Computed values

Formula  Case  Theory  Remark  Fermi contact hyperfine constant of ⁷⁵As [MHz]  ⁷⁵As dipolar hyperfine coupling A_dip (A∥ = A_iso + 2A_dip) [MHz]
gallium(III) arsenide  Fe in an interstitial position, charge +2, spin 2, about C3v symmetry, nucleus: As with 4 Ga at 2.51 to 2.52 Å and 1 Fe at 2.61 Å, 2.61 Å from the atom with the most spin  DD-PBE0 on HSE06 geometries  the isotropic part lacks core polarization  6.07  -3.78